compound  functional  remark  mass density of the insulator [g cm⁻³]  relative permittivity of the insulating film at optical frequencies
a-Hf0.7Al0.3O1.35N0.34/GaN heterojunction  DFT (r2SCAN)  a learned potential made the glass  7.747  4.285
amorphous Al0.5Ga0.5O1.29N0.14 on Si  DFT (r2SCAN)  a learned potential made the glass; this method failed its lab check  3.990  3.156
a-ZrO2/ML MoSe2 heterojunction  DFT (r2SCAN)  a learned potential made the glass; this method failed its lab check  5.262  4.525
a-Ga0.9Si0.1O1.55/Si heterojunction  DFT (r2SCAN)  a learned potential made the glass; this method failed its lab check  4.501  3.117
a-Si0.6Pr0.4O1.8/SiGe3 heterojunction  DFT (r2SCAN)  a learned potential made the glass; this method failed its lab check  4.162  2.950
a-Si0.9Nb0.1O2.05/Si heterojunction  DFT (r2SCAN)  a learned potential made the glass; this method failed its lab check  2.377  2.250
amorphous In2Si2O7 on monolayer WSe2  DFT (r2SCAN)  a learned potential made the glass; this method failed its lab check  4.184  2.917
amorphous Si3N4 on InGaAs2  DFT (r2SCAN)  a learned potential made the glass; this method failed its lab check  2.773  3.871
amorphous Zn0.6Dy0.4O0.87N0.22 on Ge  DFT (r2SCAN)  a learned potential made the glass; this method failed its lab check  6.909  4.471
a-Er0.8Ba0.2O0.85N0.37/GaN heterojunction  DFT (r2SCAN)  a learned potential made the glass  7.707  4.360
a-Sc0.6Ti0.4O1.7/Si heterojunction  DFT (r2SCAN)  a learned potential made the glass; this method failed its lab check  3.516  4.293
amorphous Mg0.6Ti0.4O1.4 on GaAs  DFT (r2SCAN)  a learned potential made the glass; this method failed its lab check  3.265  3.624
a-Y0.7Nb0.3O1.8/In2AsP heterojunction  DFT (r2SCAN)  a learned potential made the glass; this method failed its lab check  4.905  4.041
a-Hf2Sc2O7/ML WS2 heterojunction  DFT (r2SCAN)  a learned potential made the glass; this method failed its lab check  6.481  4.061
a-Ta0.9Zr0.1O1.49N0.64/GaN heterojunction  DFT (r2SCAN)  a learned potential made the glass  7.667  5.262
a-Hf0.5Sr0.5O1.09N0.27/4H-SiC heterojunction  DFT (r2SCAN)  a learned potential made the glass  6.482  3.843
a-La0.7Ta0.3O1.8/Ge heterojunction  DFT (r2SCAN)  a learned potential made the glass; this method failed its lab check  6.672  4.055
a-P0.8Hf0.2O2.4/InSb heterojunction  DFT (r2SCAN)  a learned potential made the glass; this method failed its lab check  2.770  2.168
a-Be0.6Sr0.4O/ML MoTe2 heterojunction  DFT (r2SCAN)  a learned potential made the glass; this method failed its lab check  3.636  2.914
a-Be0.6Zr0.4O1.4/GaN heterojunction  DFT (r2SCAN)  a learned potential made the glass  4.107  3.700
a-Hf0.7B0.3O1.85/GaN heterojunction  DFT (r2SCAN)  a learned potential made the glass  7.058  3.530
a-La0.5Ta0.5O1.22N0.52/GaN heterojunction  DFT (r2SCAN)  a learned potential made the glass  7.178  4.881
a-Hf0.8Al0.2O1.63N0.18/4H-SiC heterojunction  DFT (r2SCAN)  a learned potential made the glass  8.053  4.076
amorphous SiO2 on monolayer MoS2  DFT (r2SCAN)  a learned potential made the glass; this method failed its lab check  2.308  2.179